fluorine substituting for oxygen in amorphous indium gallium zinc oxide (In:Ga:Zn = 1:1:2), averaged over sites, Fermi level at E_C, chemical potentials from ½F2 and ½O2 by DD-PBE0 (remark: a learned potential made the glass; not checked against measurements; some of its traps are shallow in r2SCAN, and may ionise in a larger cell) => formation energy (charge -1) 0.08 eV
dissociative ionization of gaseous Te(CF3)2 by electron impact to give Te(CF3) + CF3⁺ + 2 e⁻ by ωB97M-V//ωB97X-D3(BJ) (remark: not checked against measurements) => thermochemical threshold energy at 0 K 11.10 eV
SiO2(101) surface (α-cristobalite) bearing 4.9 OH/nm² as single silanols, reaction O-Hf(C5H5)(NMe2)2* + MeOH → O-Hf(C5H5)(NMe2)(OMe)* + HNMe2 (co-reactant's ligand exchange; following O-H* + HfCp(NMe2)3 → O-Hf(C5H5)(NMe2)2* + HNMe2; the grafted Hf is bonded to one O of the surface), 1.63 nm² surface cell by r2SCAN+rVV10 (remark: the saddle covers only part of the step) => lower bound on the transition state's imaginary frequency 550 cm-1
Ru at the Σ27 (115) symmetric tilt grain boundary (tilt axis [1-10]) in fcc Cu, solute replacing Cu at 2.0 Å from the GB plane, coverage of 1 atom per 1.00 nm² by r2SCAN (remark: this method missed its lab check) => segregation energy from a substitutional site in bulk Cu (negative if bound) 0.00 eV